Relaxed structures from a DFT study of the etch step (*N)2(*NH)SiH + H2O(g) → (*N)2(*NH)Si(OH) + H2(g) (H2O replacing H) on β-Si3N4(0001) with 6.0 Si-H and 6.0 NH per nm²

They can include metastable forms, forms that only their symmetry keeps from distorting, and reference structures, such as a clean host or a free molecule. Many lattices were held, and may come from another functional. Learned potentials proposed many of the starting structures, and made any amorphous part.

A slab (38 H, 60 N, 1 O and 45 Si atoms), relaxed in r2SCAN+rVV10 with the first 60 atoms held:
144
Lattice="13.1581 0 0 -6.5791 11.3953 0 0 0 22.5" pbc="T T F"
H 10.907 0.976 6
H 6.859 1.361 6
H 1.971 1.461 6
H 4.328 4.775 6
H 0.28 5.159 6
H 8.55 5.26 6
H -2.251 8.573 6
H 6.859 8.958 6
H 1.971 9.058 6
H 4.546 1.866 6.36
H -0.657 2.727 6.36
H 9.269 3.005 6.359
H -2.033 5.664 6.36
H 5.922 6.525 6.36
H 2.689 6.803 6.359
H 4.546 9.463 6.36
H -0.657 10.323 6.36
H -3.89 10.602 6.359
N 8.772 0 7.197
Si 10.487 0.212 7.197
Si 7.731 1.379 7.197
Si 1.52 2.207 7.197
N -0.203 2.392 7.197
N 4.609 2.426 7.197
N 8.752 2.779 7.197
N 2.193 3.798 7.197
Si 3.908 4.011 7.197
Si 1.152 5.177 7.197
Si 8.099 6.006 7.197
N -1.97 6.225 7.197
N 6.376 6.191 7.197
N 2.173 6.577 7.197
N -4.386 7.597 7.197
Si -2.672 7.809 7.197
Si 7.731 8.975 7.197
Si 1.52 9.804 7.197
N -0.203 9.989 7.197
N 4.609 10.023 7.197
N -4.406 10.375 7.197
N 4.386 0 8.649
N 10.985 1.02 8.649
N 1.97 1.372 8.649
N 6.783 1.406 8.649
Si 5.059 1.591 8.649
Si -1.152 2.42 8.649
Si 9.251 3.586 8.649
N -2.193 3.799 8.649
N 4.406 4.818 8.649
N 0.203 5.205 8.649
N 8.549 5.171 8.649
Si -1.52 5.389 8.649
Si 5.427 6.218 8.649
Si 2.672 7.384 8.649
N 4.386 7.597 8.649
N -2.173 8.617 8.649
N 1.97 8.969 8.649
N 6.782 9.003 8.649
Si 5.059 9.188 8.649
Si -1.152 10.017 8.649
Si -3.908 11.183 8.649
N 8.77 -0.001 10.112
Si 10.487 0.2 10.094
Si 7.738 1.386 10.094
Si 1.515 2.211 10.095
N -0.215 2.386 10.103
N 4.613 2.414 10.107
N 8.758 2.791 10.101
N 2.194 3.799 10.104
Si 3.909 4.005 10.091
Si 1.162 5.184 10.091
Si 8.089 6.012 10.093
N -1.963 6.21 10.102
N 6.361 6.191 10.102
N 2.182 6.59 10.103
N -4.385 7.598 10.109
Si -2.668 7.798 10.095
Si 7.74 8.983 10.094
Si 1.507 9.805 10.096
N -0.217 9.988 10.101
N 4.616 10.01 10.103
N -4.403 10.39 10.099
N 10.962 1.019 11.533
N 2.005 1.396 11.538
N 6.794 1.394 11.543
N 4.371 4.833 11.528
N 0.215 5.178 11.528
N 8.559 5.188 11.531
N -2.188 8.612 11.535
N 1.974 8.984 11.539
N 6.798 8.987 11.535
Si 5.075 1.58 11.564
Si -1.163 2.404 11.562
Si 9.245 3.605 11.561
Si -1.5 5.386 11.564
Si 5.417 6.207 11.565
Si 2.665 7.4 11.568
Si 5.084 9.188 11.567
Si -1.159 10 11.568
Si -3.913 11.19 11.565
N -2.192 11.391 11.647
N -2.193 3.797 11.668
N 4.388 7.601 11.679
N -0.15 2.361 12.945
N 8.711 2.741 12.946
N -1.973 6.279 12.948
N 2.123 6.529 12.947
Si 10.484 0.246 13.007
Si 7.729 1.339 12.999
Si 1.551 2.182 13.014
N 4.634 2.47 12.997
Si 3.895 4.041 12.995
Si 1.129 5.133 12.997
Si 8.142 5.999 13.004
N 6.434 6.157 12.95
Si -2.673 7.845 13.013
Si 7.717 8.956 13.007
Si 1.543 9.789 13.013
N -0.155 9.985 12.958
N 4.615 10.086 12.953
N -4.437 10.339 12.954
N 2.201 3.78 13.136
N -4.381 7.597 13.154
N 2.202 11.385 13.162
H 5.415 2.46 13.651
H -0.618 2.617 13.805
H 9.226 2.973 13.786
H -2.005 5.728 13.796
H 5.987 6.518 13.784
H 2.598 6.788 13.803
H 4.565 9.529 13.797
H -0.633 10.339 13.785
H -3.849 10.532 13.765
H 10.949 1.035 14.169
H 1.96 1.391 14.189
H 6.823 1.383 14.173
H 4.395 4.799 14.162
H 0.225 5.139 14.168
H 8.586 5.193 14.164
H -2.195 8.613 14.176
H 1.994 8.987 14.172
H 6.796 8.963 14.166
H 4.234 0.84 14.265
O 4.32 0.033 14.808
H 4.124 0.314 15.707

A slab (38 H, 60 N, 1 O and 45 Si atoms), relaxed in r2SCAN+rVV10 with the first 60 atoms held:
144
Lattice="13.1581 0 0 -6.5791 11.3953 0 0 0 22.5" pbc="T T F"
H 10.907 0.976 6
H 6.859 1.361 6
H 1.971 1.461 6
H 4.328 4.775 6
H 0.28 5.159 6
H 8.55 5.26 6
H -2.251 8.573 6
H 6.859 8.958 6
H 1.971 9.058 6
H 4.546 1.866 6.36
H -0.657 2.727 6.36
H 9.269 3.005 6.359
H -2.033 5.664 6.36
H 5.922 6.525 6.36
H 2.689 6.803 6.359
H 4.546 9.463 6.36
H -0.657 10.323 6.36
H -3.89 10.602 6.359
N 8.772 0 7.197
Si 10.487 0.212 7.197
Si 7.731 1.379 7.197
Si 1.52 2.207 7.197
N -0.203 2.392 7.197
N 4.609 2.426 7.197
N 8.752 2.779 7.197
N 2.193 3.798 7.197
Si 3.908 4.011 7.197
Si 1.152 5.177 7.197
Si 8.099 6.006 7.197
N -1.97 6.225 7.197
N 6.376 6.191 7.197
N 2.173 6.577 7.197
N -4.386 7.597 7.197
Si -2.672 7.809 7.197
Si 7.731 8.975 7.197
Si 1.52 9.804 7.197
N -0.203 9.989 7.197
N 4.609 10.023 7.197
N -4.406 10.375 7.197
N 4.386 0 8.649
N 10.985 1.02 8.649
N 1.97 1.372 8.649
N 6.783 1.406 8.649
Si 5.059 1.591 8.649
Si -1.152 2.42 8.649
Si 9.251 3.586 8.649
N -2.193 3.799 8.649
N 4.406 4.818 8.649
N 0.203 5.205 8.649
N 8.549 5.171 8.649
Si -1.52 5.389 8.649
Si 5.427 6.218 8.649
Si 2.672 7.384 8.649
N 4.386 7.597 8.649
N -2.173 8.617 8.649
N 1.97 8.969 8.649
N 6.782 9.003 8.649
Si 5.059 9.188 8.649
Si -1.152 10.017 8.649
Si -3.908 11.183 8.649
N 8.772 0 10.108
Si 10.487 0.201 10.092
Si 7.74 1.386 10.093
Si 1.511 2.208 10.099
N -0.217 2.392 10.102
N 4.617 2.416 10.099
N 8.761 2.79 10.101
N 2.193 3.797 10.115
Si 3.91 4 10.093
Si 1.16 5.184 10.093
Si 8.089 6.011 10.092
N -1.962 6.214 10.101
N 6.361 6.189 10.102
N 2.181 6.589 10.103
N -4.385 7.598 10.105
Si -2.67 7.801 10.095
Si 7.738 8.981 10.093
Si 1.508 9.809 10.093
N -0.219 9.991 10.102
N 4.615 10.01 10.102
N -4.4 10.39 10.105
N 10.963 1.022 11.53
N 6.794 1.392 11.532
N 4.385 4.821 11.532
N 0.212 5.188 11.532
N 8.56 5.188 11.53
N -2.2 8.625 11.532
N 1.979 8.989 11.532
N 6.787 8.963 11.526
N 1.981 1.393 11.555
Si 5.08 1.596 11.563
Si -1.167 2.408 11.56
Si 9.241 3.603 11.565
Si -1.506 5.393 11.566
Si 5.419 6.205 11.566
Si 2.662 7.403 11.565
Si 5.077 9.185 11.564
Si -1.164 10.008 11.566
Si -3.912 11.193 11.573
N 4.388 0.009 11.669
N -2.194 3.802 11.675
N 4.383 7.596 11.679
N -0.152 2.374 12.945
N 4.609 2.495 12.948
N 8.703 2.742 12.949
N -1.977 6.297 12.947
N -0.148 9.966 12.95
N 4.606 10.089 12.946
N -4.456 10.328 12.943
Si 10.475 0.253 13.003
Si 7.701 1.352 13.007
Si 1.545 2.219 13.001
Si 3.9 4.053 13.002
Si 1.119 5.159 13.004
Si 8.14 5.994 13.003
N 6.433 6.157 12.951
N 2.117 6.548 12.951
Si -2.687 7.861 13.009
Si 7.703 8.946 13
Si 1.556 9.796 13.006
N 8.769 7.595 13.148
N 8.772 0.001 13.154
N 2.189 3.807 13.169
H 4.419 1.892 13.741
H -0.611 2.706 13.785
H 9.206 2.982 13.795
H -2.028 5.741 13.792
H 5.977 6.476 13.797
H 2.627 6.78 13.795
H 4.566 9.537 13.795
H -0.61 10.284 13.794
H -4.254 10.803 13.816
H 10.949 1.037 14.166
H 6.789 1.368 14.171
H 4.36 4.843 14.168
H 0.203 5.172 14.168
H 8.588 5.195 14.165
H -2.21 8.63 14.176
H 2.001 8.996 14.168
H 6.791 8.976 14.166
O 2.053 1.354 14.324
H 2.154 1.908 15.103
H -0.147 2.518 16.212
H 0.024 3.243 16.254

A slab (38 H, 60 N, 1 O and 45 Si atoms), relaxed in r2SCAN+rVV10 with the first 60 atoms held:
144
Lattice="13.1581 0 0 -6.5791 11.3953 0 0 0 22.5" pbc="T T F"
H 10.907 0.976 6
H 6.859 1.361 6
H 1.971 1.461 6
H 4.328 4.775 6
H 0.28 5.159 6
H 8.55 5.26 6
H -2.251 8.573 6
H 6.859 8.958 6
H 1.971 9.058 6
H 4.546 1.866 6.36
H -0.657 2.727 6.36
H 9.269 3.005 6.359
H -2.033 5.664 6.36
H 5.922 6.525 6.36
H 2.689 6.803 6.359
H 4.546 9.463 6.36
H -0.657 10.323 6.36
H -3.89 10.602 6.359
N 8.772 0 7.197
Si 10.487 0.212 7.197
Si 7.731 1.379 7.197
Si 1.52 2.207 7.197
N -0.203 2.392 7.197
N 4.609 2.426 7.197
N 8.752 2.779 7.197
N 2.193 3.798 7.197
Si 3.908 4.011 7.197
Si 1.152 5.177 7.197
Si 8.099 6.006 7.197
N -1.97 6.225 7.197
N 6.376 6.191 7.197
N 2.173 6.577 7.197
N -4.386 7.597 7.197
Si -2.672 7.809 7.197
Si 7.731 8.975 7.197
Si 1.52 9.804 7.197
N -0.203 9.989 7.197
N 4.609 10.023 7.197
N -4.406 10.375 7.197
N 4.386 0 8.649
N 10.985 1.02 8.649
N 1.97 1.372 8.649
N 6.783 1.406 8.649
Si 5.059 1.591 8.649
Si -1.152 2.42 8.649
Si 9.251 3.586 8.649
N -2.193 3.799 8.649
N 4.406 4.818 8.649
N 0.203 5.205 8.649
N 8.549 5.171 8.649
Si -1.52 5.389 8.649
Si 5.427 6.218 8.649
Si 2.672 7.384 8.649
N 4.386 7.597 8.649
N -2.173 8.617 8.649
N 1.97 8.969 8.649
N 6.782 9.003 8.649
Si 5.059 9.188 8.649
Si -1.152 10.017 8.649
Si -3.908 11.183 8.649
N 8.773 0.002 10.115
Si 10.489 0.202 10.094
Si 7.738 1.388 10.096
Si 1.514 2.209 10.092
N -0.216 2.394 10.107
N 4.617 2.412 10.104
N 8.759 2.79 10.101
N 2.193 3.797 10.105
Si 3.909 3.998 10.091
Si 1.158 5.18 10.095
Si 8.087 6.008 10.095
N -1.959 6.215 10.099
N 6.36 6.19 10.102
N 2.175 6.589 10.103
N 8.772 7.595 10.109
Si -2.67 7.798 10.094
Si 7.741 8.981 10.093
Si 1.509 9.809 10.094
N -0.219 9.989 10.104
N 4.617 10.011 10.102
N -4.398 10.388 10.102
N 10.968 1.015 11.543
N 2 1.394 11.529
N 6.794 1.393 11.539
N 4.377 4.821 11.529
N 0.206 5.163 11.538
N 8.553 5.186 11.535
N -2.195 8.611 11.536
N 1.981 8.989 11.533
N 6.793 8.986 11.531
Si 5.077 1.589 11.569
Si -1.17 2.411 11.563
Si 9.239 3.601 11.568
N 10.961 3.8 11.646
Si -1.512 5.39 11.565
Si 5.415 6.202 11.565
Si 2.664 7.402 11.562
Si 5.079 9.183 11.561
Si -1.164 9.995 11.568
Si -3.912 11.197 11.566
N 4.385 7.597 11.67
N -2.19 11.391 11.681
N 4.593 2.493 12.949
N 6.426 6.165 12.948
N 2.123 6.544 12.944
N 4.599 10.078 12.947
Si 10.453 0.233 12.999
Si 7.707 1.364 13.013
Si 1.551 2.203 12.995
N -0.18 2.347 12.996
N 8.725 2.738 12.957
Si 3.88 4.052 12.997
Si 1.113 5.163 13.015
Si 8.133 5.989 13.014
N -1.986 6.27 12.954
Si -2.681 7.83 13.008
Si 7.703 8.941 13.004
Si 1.55 9.788 13.007
N -0.152 9.949 12.955
N -4.465 10.343 12.951
N 2.172 3.801 13.135
N 8.77 7.593 13.157
N 2.179 11.391 13.163
H -0.573 1.666 13.643
H 4.591 1.956 13.807
H 9.274 2.972 13.783
H -2.108 5.664 13.766
H 5.964 6.465 13.798
H 2.586 6.818 13.802
H 4.545 9.517 13.788
H -0.611 10.266 13.8
H -3.926 10.546 13.785
H 10.944 0.996 14.173
H 1.95 1.392 14.165
H 6.786 1.375 14.171
H -1.39 3.493 14.245
H 4.337 4.833 14.167
H 0.225 5.207 14.19
H 8.56 5.191 14.176
H -2.215 8.628 14.165
H 2.001 8.99 14.169
H 6.783 8.961 14.163
O -2.121 3.831 14.799
H -1.777 3.818 15.697

A slab (38 H, 60 N, 1 O and 45 Si atoms), relaxed in r2SCAN+rVV10 with the first 60 atoms held:
144
Lattice="13.1581 0 0 -6.5791 11.3953 0 0 0 22.5" pbc="T T F"
H 10.907 0.976 6
H 6.859 1.361 6
H 1.971 1.461 6
H 4.328 4.775 6
H 0.28 5.159 6
H 8.55 5.26 6
H -2.251 8.573 6
H 6.859 8.958 6
H 1.971 9.058 6
H 4.546 1.866 6.36
H -0.657 2.727 6.36
H 9.269 3.005 6.359
H -2.033 5.664 6.36
H 5.922 6.525 6.36
H 2.689 6.803 6.359
H 4.546 9.463 6.36
H -0.657 10.323 6.36
H -3.89 10.602 6.359
N 8.772 0 7.197
Si 10.487 0.212 7.197
Si 7.731 1.379 7.197
Si 1.52 2.207 7.197
N -0.203 2.392 7.197
N 4.609 2.426 7.197
N 8.752 2.779 7.197
N 2.193 3.798 7.197
Si 3.908 4.011 7.197
Si 1.152 5.177 7.197
Si 8.099 6.006 7.197
N -1.97 6.225 7.197
N 6.376 6.191 7.197
N 2.173 6.577 7.197
N -4.386 7.597 7.197
Si -2.672 7.809 7.197
Si 7.731 8.975 7.197
Si 1.52 9.804 7.197
N -0.203 9.989 7.197
N 4.609 10.023 7.197
N -4.406 10.375 7.197
N 4.386 0 8.649
N 10.985 1.02 8.649
N 1.97 1.372 8.649
N 6.783 1.406 8.649
Si 5.059 1.591 8.649
Si -1.152 2.42 8.649
Si 9.251 3.586 8.649
N -2.193 3.799 8.649
N 4.406 4.818 8.649
N 0.203 5.205 8.649
N 8.549 5.171 8.649
Si -1.52 5.389 8.649
Si 5.427 6.218 8.649
Si 2.672 7.384 8.649
N 4.386 7.597 8.649
N -2.173 8.617 8.649
N 1.97 8.969 8.649
N 6.782 9.003 8.649
Si 5.059 9.188 8.649
Si -1.152 10.017 8.649
Si -3.908 11.183 8.649
Si 10.488 0.2 10.093
Si 7.74 1.384 10.094
Si 1.509 2.209 10.093
N -0.218 2.39 10.103
N 4.615 2.414 10.103
N 8.76 2.79 10.102
N 2.193 3.797 10.112
Si 3.909 4 10.094
Si 1.162 5.184 10.093
Si 8.089 6.011 10.093
N -1.962 6.211 10.103
N 6.361 6.192 10.103
N 2.182 6.59 10.104
N -4.386 7.598 10.111
Si -2.668 7.799 10.095
Si 7.74 8.985 10.094
Si 1.508 9.807 10.095
N -0.218 9.988 10.101
N 4.617 10.01 10.104
N -4.4 10.39 10.1
N 2.193 11.394 10.111
N 10.962 1.02 11.533
N 1.978 1.384 11.536
N 6.794 1.386 11.533
N 4.38 4.822 11.534
N 0.215 5.184 11.533
N 8.562 5.19 11.532
N -2.187 8.613 11.534
N 1.973 8.987 11.539
N 6.797 8.995 11.537
Si 5.078 1.588 11.565
Si -1.165 2.403 11.563
Si 9.243 3.602 11.564
Si -1.501 5.386 11.565
Si 5.417 6.204 11.567
Si 2.664 7.403 11.569
Si 5.08 9.19 11.569
Si -1.16 10.003 11.567
Si -3.91 11.193 11.566
N -2.193 3.797 11.676
N 4.387 7.6 11.681
N -2.192 11.394 11.661
N -0.149 2.368 12.949
N 8.702 2.743 12.948
N 6.435 6.164 12.949
Si 10.472 0.253 13.007
Si 7.703 1.351 13.007
Si 1.554 2.205 12.994
N 4.608 2.485 12.951
Si 3.905 4.043 13.007
Si 1.125 5.149 13.004
Si 8.141 5.997 13.005
N -1.971 6.282 12.951
N 2.122 6.541 12.952
Si -2.674 7.844 13.009
Si 7.714 8.95 13.006
Si 1.547 9.798 13.011
N -0.156 9.979 12.958
N 4.606 10.09 12.953
N -4.428 10.331 12.958
N 8.771 0 13.161
N 2.196 3.797 13.158
N -4.38 7.596 13.161
H -3.772 10.425 13.73
H 4.707 1.96 13.814
H -0.603 2.702 13.79
H 9.197 2.989 13.796
H -2.011 5.727 13.797
H 5.981 6.497 13.791
H 2.617 6.787 13.801
H 4.558 9.533 13.797
H -0.618 10.372 13.773
H 10.945 1.04 14.167
H 1.958 1.405 14.179
H 6.792 1.375 14.17
H 4.374 4.823 14.174
H 0.212 5.16 14.169
H 8.583 5.193 14.166
H -2.201 8.624 14.171
H 1.997 8.995 14.171
H 6.79 8.96 14.164
H 3.319 0.697 14.941
O 4.142 0.211 15.108
H 4.178 0.103 16.064

A slab (38 H, 60 N, 1 O and 45 Si atoms), relaxed in r2SCAN+rVV10 with the first 60 atoms held:
144
Lattice="13.1581 0 0 -6.5791 11.3953 0 0 0 22.5" pbc="T T F"
H 10.907 0.976 6
H 6.859 1.361 6
H 1.971 1.461 6
H 4.328 4.775 6
H 0.28 5.159 6
H 8.55 5.26 6
H -2.251 8.573 6
H 6.859 8.958 6
H 1.971 9.058 6
H 4.546 1.866 6.36
H -0.657 2.727 6.36
H 9.269 3.005 6.359
H -2.033 5.664 6.36
H 5.922 6.525 6.36
H 2.689 6.803 6.359
H 4.546 9.463 6.36
H -0.657 10.323 6.36
H -3.89 10.602 6.359
N 8.772 0 7.197
Si 10.487 0.212 7.197
Si 7.731 1.379 7.197
Si 1.52 2.207 7.197
N -0.203 2.392 7.197
N 4.609 2.426 7.197
N 8.752 2.779 7.197
N 2.193 3.798 7.197
Si 3.908 4.011 7.197
Si 1.152 5.177 7.197
Si 8.099 6.006 7.197
N -1.97 6.225 7.197
N 6.376 6.191 7.197
N 2.173 6.577 7.197
N -4.386 7.597 7.197
Si -2.672 7.809 7.197
Si 7.731 8.975 7.197
Si 1.52 9.804 7.197
N -0.203 9.989 7.197
N 4.609 10.023 7.197
N -4.406 10.375 7.197
N 4.386 0 8.649
N 10.985 1.02 8.649
N 1.97 1.372 8.649
N 6.783 1.406 8.649
Si 5.059 1.591 8.649
Si -1.152 2.42 8.649
Si 9.251 3.586 8.649
N -2.193 3.799 8.649
N 4.406 4.818 8.649
N 0.203 5.205 8.649
N 8.549 5.171 8.649
Si -1.52 5.389 8.649
Si 5.427 6.218 8.649
Si 2.672 7.384 8.649
N 4.386 7.597 8.649
N -2.173 8.617 8.649
N 1.97 8.969 8.649
N 6.782 9.003 8.649
Si 5.059 9.188 8.649
Si -1.152 10.017 8.649
Si -3.908 11.183 8.649
N 8.772 0 10.111
Si 10.489 0.202 10.094
Si 7.74 1.386 10.094
Si 1.508 2.21 10.094
N -0.218 2.391 10.1
N 4.616 2.413 10.104
N 8.759 2.79 10.101
N 2.192 3.798 10.112
Si 3.908 3.999 10.093
Si 1.16 5.185 10.094
Si 8.089 6.01 10.093
N -1.961 6.212 10.101
N 6.361 6.191 10.102
N 2.182 6.59 10.103
N -4.385 7.597 10.11
Si -2.668 7.797 10.095
Si 7.741 8.982 10.093
Si 1.509 9.809 10.093
N -0.219 9.989 10.104
N 4.617 10.011 10.103
N -4.397 10.388 10.104
N 10.965 1.021 11.533
N 1.977 1.39 11.536
N 6.795 1.389 11.536
N 4.382 4.82 11.533
N 0.213 5.195 11.535
N 8.558 5.188 11.532
N -2.188 8.609 11.538
N 1.983 8.989 11.533
N 6.794 8.983 11.533
Si 5.078 1.59 11.568
Si -1.16 2.408 11.566
Si 9.245 3.602 11.563
Si -1.505 5.387 11.566
Si 5.417 6.203 11.565
Si 2.666 7.402 11.564
Si 5.079 9.187 11.565
Si -1.162 9.999 11.569
Si -3.917 11.2 11.569
N 4.386 -0.001 11.681
N -2.193 3.799 11.662
N 4.388 7.598 11.678
N 6.431 6.162 12.95
N 2.127 6.544 12.949
N 4.606 10.086 12.95
Si 10.478 0.252 13.004
Si 7.708 1.356 13.007
Si 1.545 2.201 13.007
N -0.154 2.381 12.952
N 4.604 2.491 12.951
N 8.71 2.745 12.951
Si 3.894 4.05 13.005
Si 1.126 5.154 13.005
Si 8.136 5.992 13.006
N -1.988 6.27 12.958
Si -2.681 7.837 13.009
Si 7.704 8.943 13.006
Si 1.562 9.796 13.005
N -0.144 9.961 12.952
N -4.459 10.338 12.952
N 8.774 0.002 13.16
N 2.19 3.801 13.163
N 8.772 7.593 13.162
H 4.555 1.934 13.795
H -0.618 2.784 13.765
H 9.229 2.994 13.786
H -2.14 5.665 13.759
H 5.973 6.481 13.795
H 2.636 6.779 13.792
H 4.566 9.531 13.795
H -0.601 10.278 13.798
H -3.948 10.57 13.795
H 10.953 1.025 14.175
H 1.995 1.401 14.169
H 6.794 1.371 14.171
H 4.366 4.835 14.168
H 0.221 5.19 14.175
H 8.577 5.191 14.168
H -2.21 8.629 14.168
H 2.006 8.996 14.169
H 6.786 8.96 14.167
O -1.823 3.652 15.235
H 11.094 2.892 15.776
H -1.196 4.153 15.767

A slab (38 H, 60 N, 1 O and 45 Si atoms), relaxed in r2SCAN+rVV10 with the first 60 atoms held:
144
Lattice="13.1581 0 0 -6.5791 11.3953 0 0 0 22.5" pbc="T T F"
H 10.907 0.976 6
H 6.859 1.361 6
H 1.971 1.461 6
H 4.328 4.775 6
H 0.28 5.159 6
H 8.55 5.26 6
H -2.251 8.573 6
H 6.859 8.958 6
H 1.971 9.058 6
H 4.546 1.866 6.36
H -0.657 2.727 6.36
H 9.269 3.005 6.359
H -2.033 5.664 6.36
H 5.922 6.525 6.36
H 2.689 6.803 6.359
H 4.546 9.463 6.36
H -0.657 10.323 6.36
H -3.89 10.602 6.359
N 8.772 0 7.197
Si 10.487 0.212 7.197
Si 7.731 1.379 7.197
Si 1.52 2.207 7.197
N -0.203 2.392 7.197
N 4.609 2.426 7.197
N 8.752 2.779 7.197
N 2.193 3.798 7.197
Si 3.908 4.011 7.197
Si 1.152 5.177 7.197
Si 8.099 6.006 7.197
N -1.97 6.225 7.197
N 6.376 6.191 7.197
N 2.173 6.577 7.197
N -4.386 7.597 7.197
Si -2.672 7.809 7.197
Si 7.731 8.975 7.197
Si 1.52 9.804 7.197
N -0.203 9.989 7.197
N 4.609 10.023 7.197
N -4.406 10.375 7.197
N 4.386 0 8.649
N 10.985 1.02 8.649
N 1.97 1.372 8.649
N 6.783 1.406 8.649
Si 5.059 1.591 8.649
Si -1.152 2.42 8.649
Si 9.251 3.586 8.649
N -2.193 3.799 8.649
N 4.406 4.818 8.649
N 0.203 5.205 8.649
N 8.549 5.171 8.649
Si -1.52 5.389 8.649
Si 5.427 6.218 8.649
Si 2.672 7.384 8.649
N 4.386 7.597 8.649
N -2.173 8.617 8.649
N 1.97 8.969 8.649
N 6.782 9.003 8.649
Si 5.059 9.188 8.649
Si -1.152 10.017 8.649
Si -3.908 11.183 8.649
N 8.771 0 10.11
Si 10.488 0.202 10.094
Si 7.74 1.387 10.095
Si 1.509 2.21 10.094
N -0.217 2.392 10.103
N 4.617 2.413 10.104
N 8.758 2.791 10.101
N 2.192 3.799 10.112
Si 3.909 3.999 10.093
Si 1.159 5.185 10.093
Si 8.088 6.009 10.094
N -1.961 6.212 10.1
N 6.36 6.19 10.102
N 2.181 6.59 10.102
N -4.385 7.596 10.111
Si -2.668 7.797 10.095
Si 7.741 8.982 10.093
Si 1.509 9.809 10.093
N -0.219 9.989 10.104
N 4.616 10.01 10.102
N -4.397 10.388 10.104
N 10.963 1.019 11.533
N 1.984 1.392 11.535
N 6.797 1.394 11.538
N 4.382 4.818 11.533
N 0.21 5.194 11.535
N 8.554 5.185 11.534
N -2.186 8.609 11.538
N 1.98 8.988 11.533
N 6.794 8.983 11.532
Si 5.081 1.59 11.569
Si -1.164 2.405 11.566
Si 9.243 3.6 11.566
Si -1.51 5.386 11.565
Si 5.416 6.203 11.565
Si 2.666 7.404 11.563
Si 5.079 9.187 11.565
Si -1.16 9.999 11.569
Si -3.915 11.199 11.568
N 10.964 3.798 11.66
N 4.387 7.597 11.677
N -2.191 11.394 11.682
N 2.127 6.542 12.948
N 4.604 10.084 12.948
Si 10.478 0.251 13.008
Si 7.713 1.358 13.01
Si 1.546 2.195 13.008
N -0.155 2.366 12.952
N 4.604 2.49 12.953
N 8.72 2.742 12.957
Si 3.895 4.048 13.005
Si 1.134 5.15 12.993
Si 8.132 5.991 13.008
N 6.428 6.164 12.951
N -1.997 6.265 12.957
Si -2.683 7.836 13.008
Si 7.703 8.943 13.005
Si 1.562 9.796 13.006
N -0.144 9.959 12.954
N -4.458 10.338 12.951
N 8.774 0.001 13.161
N 2.189 3.797 13.16
N 8.77 7.593 13.162
H -2.231 5.651 13.733
H 4.557 1.934 13.797
H -0.654 2.589 13.808
H 9.289 2.948 13.772
H 5.971 6.49 13.793
H 2.645 6.767 13.788
H 4.563 9.529 13.794
H -0.598 10.294 13.795
H -3.94 10.562 13.792
H 10.953 1.026 14.172
H 1.99 1.399 14.174
H 6.793 1.37 14.17
H 4.361 4.835 14.169
H 0.239 5.206 14.177
H 8.573 5.191 14.169
H -2.21 8.625 14.168
H 2.007 8.993 14.168
H 6.785 8.962 14.166
H -1.031 4.405 15.02
O -1.859 3.909 15.124
H -2.012 3.87 16.074
